formula & symmetry & system & theory & remark & result \\
\hline
w-boron nitride & P6$_{3}$mc & boron-site zinc, 1 in 18 & DFT-PBEsol & doubtful & net magnetic moment of the simulation cell (spin only) 0.315 μB; max. atomic spin moment m$_{s}$ 0.044 μB \\
tetragonal stannic fluoride & I4/mmm & fluorine-site oxygen (1-fold site), under +0.8% of biaxial strain in the (001) plane, 25% O & rev-vdW-DF2 & - & net magnetic moment of the simulation cell (spin only) 1 μB \\